monoclinic NbSnS4 in P2/m, monoclinic, two-dimensional crystal, 1L nanosheet by LDA → electron work function 5.93 eV
monoclinic GaAl3N2P2 in Pm, monoclinic, Ge replacing P (next to 2 Al and 2 Ga), on 1 of 8 sublattice sites by PBE (remark: doubtful) → net spin magnetic moment per cell 0.331 μB, maximum spin magnetic moment on a single atom 0.065 μB
tetragonal WGeSi in I4mm, tetragonal, Mo replacing W, on 1 of 9 sublattice sites by PBE → density of states N(E) averaged over approximately E_F ± 0.4 eV 0.209 states/eV per atom
trigonal SnGe15 in P3m1, trigonal, neutral Ge monovacancy (site 6 of 15), periodic cell with 48 atoms by PBE (remark: doubtful) → net spin magnetic moment per cell 0.495 μB, maximum spin magnetic moment on a single atom 0.083 μB